wurtzite GaN alloyed with Sc at 41.7% of the cation sites, (0001)-oriented film at +1% biaxial strain, single Ga28Sc20N48 special quasirandom structure, monodomain by LDA (remark: the same calculation in r2SCAN+rVV10 missed its lab check) → substrate-clamped piezoelectric constant d33,f in the out-of-plane direction 15.45 pm/V
N on O's site in amorphous Ga-Zn oxide (Ga:Zn = 1:5), at an O site originally bonded to Zn at 1.88 Å, Zn at 1.90 Å, Ga at 1.98 Å by r2SCAN (remark: a learned potential made the glass; not checked against measurements, and a related check on crystals missed; the RPA puts such levels lower in energy; one site in one model; includes a lasting rearrangement of the glass) → (+/−) CTL below the CBM 0.40 eV
m-Hf0.5Zr0.5O2 (011) slab in vacuum (P21/c, 8 cation layers), Hf and Zr ordered in alternating planes, 1 × (O → 2 F) per face per 38 Å² surface cell by r2SCAN on r2SCAN+rVV10 geometries (remark: not checked against measurements) → γ_surf (mean of both faces, relative to the crystal and free HF and H2O at 0 K) 0.24 J m-2, energy above the monoclinic bulk (space group P21/c), with HF and H2O referenced to the free molecules at 0 K 70.9 meV per cation, oxygen-to-fluorine substitution energy of the bare film per O replaced by 2 F (reactant HF, byproduct H2O, negative if favorable) -3.342 eV, absolute difference in E_vac between the top and bottom surfaces 0.03 eV
low-density a-InGaZnO4 model with ρ = 5.53 g·cm⁻³, In atom (bonded to 6 O; 3.18 Å from the defect) at interstitial H (charge -1; as H on metal; nearest metals Zn at 1.6 Å, Zn at 1.7 Å, In at 3.2 Å, In at 3.4 Å and Zn at 3.4 Å) by HSE06 on r2SCAN geometries (remark: such values missed their lab check, which had only other elements; a learned potential made the glass; usually not the lowest form at this charge) → QCC C_Q for In-115 282 MHz
Ge(100)(2×1) with two Br atoms per dimer (one on each Ge), etch step (*Ge)2(*GeBr)GeBr + Br2(g) → (*Ge)2GeBr2 + *GeBr2 (Br2 breaking the Ge-Ge dimer bond), in-plane cell area of 1.28 nm² by HSE06-D3(BJ)//r2SCAN+rVV10 (remark: r2SCAN+rVV10 missed its lab check on barriers; a lower path may exist) → forward barrier from the adsorbed state 0.64 eV, ΔE‡ measured from the separated reactants 0.34 eV, energy barrier for the reverse reaction 0.89 eV, effective activation energy E_a,eff (greatest rise from any state to any later state) 0.70 eV
rutile TiO2/GeO2 (100) superlattice, 5 cation layers alternating with 1, unstressed P2/m phase, parent rutile axes, single-domain state at 0 K, strain held fixed by PBEsol (remark: the same calculation in r2SCAN+rVV10 missed its lab check; undoped rutile TiO2 comes out much too soft) → average static permittivity ⟨ε_s⟩ 255, static dielectric constant perpendicular to the layers 78.3, static κ along the a axis 78.3, static κ along the b axis 112, zero-frequency relative permittivity for E ∥ c 570
amorphous Al2O3 with 7.2 OH per nm², reaction Si3H8 → SiH(SiH3)2* + H*, 1.11 nm² cell by HSE06-D3(BJ)//r2SCAN+rVV10 (remark: r2SCAN+rVV10 missed its lab check on barriers; a higher saddle may lie on the way; includes a surface proton's move; one patch of a glass that a learned potential made; the slab has a lower form) → activation energy E_a referenced to the adsorbed state 1.54 eV
RuTaTe4 in Pmn2_1, r2SCAN-relaxed structure, a < b < c by HSE06 + Boltzmann transport with a constant mean free path (remark: not checked against measurements; without dispersion, so weakly bound layers or chains may lie too far apart) → Δρ_⊥/ρ_0 (orbital, averaged over three axes, Bλ = 100 T·nm) 2.5 %, Δρ_⊥/ρ_0 (orbital, averaged over three axes, Bλ = 1000 T·nm) 100 %, orbital contribution to the longitudinal magnetoresistance at Bλ = 100 T nm, averaged over x, y and z 1.3 %, orbital contribution to the longitudinal magnetoresistance at Bλ = 1000 T nm, averaged over x, y and z 27 %
an O vacancy near the interface of amorphous Al2O3 on amorphous InGa3Zn2O8, 1.9 Å into the amorphous Al2O3 from interface 2, total charge +1, reaction: H in the O vacancy → the vacancy + H on a nearby anion by r2SCAN + transition-state theory with a kT/h prefactor (remark: one path at one site in one model; not checked against measurements) → base-10 logarithm of the zero-point-corrected forward rate in s⁻¹ at 125 °C -20.2, base-10 logarithm of the zero-point-corrected forward rate in s⁻¹ at 400 °C -6.5, log10 k_−1 (k_−1 in s⁻¹, reverse step, ZPE-corrected) at 125 °C 6.8, log10 k_−1 (k_−1 in s⁻¹, reverse step, ZPE-corrected) at 400 °C 9.5
α-cristobalite SiO2(101) with 4.9 Si-H per nm², etch step (*O)3SiH + HF(g) + NH3(g) → (*O)3SiF + H2(g) + NH3(g) (HF replacing H, with NH3 as the proton's relay), in-plane cell area of 1.63 nm² by rev-vdW-DF2//r2SCAN+rVV10 (remark: r2SCAN+rVV10 missed its lab check on barriers; a higher saddle may lie on the way; the saddle covers only a later part of the step; the saddle covers only part of the step) → activation energy of the reverse reaction starting from the adsorbed products 1.38 eV
an isolated pair of neutral Rb atoms, lowest electronic state found, spin-unrestricted by scalar-relativistic LDA (remark: unlike r2SCAN's) → N_α − N_β at R = 1 Å 0.00, N_α − N_β at R = 1.2 Å 2, N_α − N_β at R = 1.3 Å 2
amorphous In-Zn oxide (In:Zn = 1:3), O atom (of a hydroxyl; neighbours Zn at 1.95 Å (which has 4 O), Zn at 1.98 Å (4 O), In at 2.28 Å (4 O); H at 1.030 Å; 1.03 Å from the defect) at interstitial H (charge -1; as a hydroxyl; nearest metals Zn at 2.3 Å, Zn at 2.3 Å, Zn at 2.4 Å, Zn at 2.5 Å and Zn at 2.7 Å) by HSE06 on r2SCAN geometries (remark: such values missed their lab check; a learned potential made the glass; it may ionize in a larger cell; metals trap two of the electrons, and in HSE06 such forms are almost never as stable as charge +1; includes a lasting rearrangement of the glass) → ¹⁷O quadrupolar coupling constant C_Q -3.22 MHz, electric field gradient asymmetry parameter 0.11
single Sb-for-Ta substitution 4.0 Å under the terminating Al plane of Al3Ta(110), off-site relaxation of Sb by r2SCAN+rVV10 on rescaled rev-vdW-DF2 geometries (remark: the same calculation in rev-vdW-DF2 missed its lab check on pure metals) → reaction energy of Sb-for-Ta substitution by SbH3 gas, with 3/2 H2(g) and solid Ta as by-products 2.08 eV
2-atom Ir nanocluster on adsorbate-free beta-Mo2N(001), unreacted with the surface by r2SCAN+rVV10 (remark: this method missed its lab check; rests on an intact structure that is metastable against reacting with the surface; the slab's magnetism may be an artefact) → energy of the heaped or upright form less the flat-lying form 1.73 eV
Hf0.5Zr0.5O2:Y (Pca2₁, 6.25% cation-site substitution, 1.56% of O sites vacant for charge balance), (001) film, ε_xx = ε_yy = 0%, single SQS cell (Hf15Zr15Y2O63) by r2SCAN+rVV10 (remark: not checked against measurements) → one third of the trace of the static dielectric tensor at fixed strain 22.8, low-frequency dielectric constant along the growth direction at constant strain 24.6, orientationally averaged ε_∞ 4.82, clamped static relative permittivity along a (long axis) 19.8, constant-strain static dielectric constant, b-axis component 24.1, static k value along the polar c axis at fixed strain 24.6
Ta lattice-matched in-plane to an Pt(110) substrate, 3-monolayer film by r2SCAN+rVV10 (remark: the program warned about an electronic state; the slab's magnetism may be an artefact) → work function, φ 3.95 eV, minimum interatomic distance between the first monolayer and substrate Pt 2.70 Å, mean Bader charge per first-layer atom 1.00 e, magnitude of the Hirshfeld spin moment per top-layer atom 0.44 μ_B, d-band center (ε_d) of the topmost layer relative to E_F 0.93 eV